Sb2SSeI2 (Pmn2_1) | PET-MAD-S 1.6+D3(BJ) (machine-learned potential) | E_f -0.51 eV/atom
Li2TaPO6 (R-3) | PBE | E_f -2.29 eV/atom